First-principles data

At the PBEsol level, Al3PAs2 (space group No. 9) (remark: doubtful) shows an electron band mass of 0.31 m0.